Calculated properties

Formula	System	Method	Result
neutral complex [Ti(C5H7O2)(OH)3(H2O)] in water	distorted octahedral, singlet, ligand bound by 2 carbonyl O; ligand, in any protonation state: acetylacetonate	ωB97M-V/SMD//B3LYP-D4 with no outer waters	HOMO energy -9.065 eV; LUMO energy (may be a diffuse state) 0.179 eV; continuum solvation energy -111.0 kJ/mol; dipole moment 12.32 D
[CeF7]³⁻ anion in water	capped octahedral, singlet	ωB97M-V/SMD//B3LYP-D4 with no outer waters	HOMO energy -10.908 eV; LUMO energy (may be a diffuse state) -0.117 eV; continuum solvation energy -1766.2 kJ/mol; dipole moment (about the center of mass) 0.83 D
[MoO3(C2H4NO2)2]²⁻(aq)	distorted octahedral, singlet, ligand bound by 2 amine N and 1 carboxyl O; ligand, in any protonation state: glycinate	ωB97M-V/SMD//B3LYP-D4 with no outer waters	HOMO energy -9.648 eV; LUMO energy (may be a diffuse state) 0.924 eV; continuum solvation energy -824.0 kJ/mol; dipole moment (about the center of mass) 10.34 D
[Ru(C10H12N2O8)(H2O)]⁻(aq)	octahedral, doublet, ligand bound by 2 amine N and 3 carboxyl O; ligand, in any protonation state: ethylenediaminetetraacetate	ωB97M-V/SMD//B3LYP-D4 with no outer waters	HOMO energy -8.968 eV; LUMO energy (may be a diffuse state) -0.774 eV; continuum solvation energy -341.0 kJ/mol; dipole moment (about the center of mass) 15.97 D